rocksalt scandium monophosphide [Fm3̄m, No. 225] / DFT-LDA / bulk modulus: 111 GPa
Ge2S3Se, sheet / PBE+SOC (remark: doubtful) / ionization potential: 5.77 eV
TaNbO₅ [Pmn2₁, No. 31], under biaxial strain of -1.5% in the (001) plane / DFT-LDA / hole mass (harmonic mean over directions): 2.159 m_e / mean in-plane stress, positive in tension: -5.620 GPa
Co₂AlGa [Fm3̄m, No. 225] / DFT (PBEsol) / bulk modulus: 199 GPa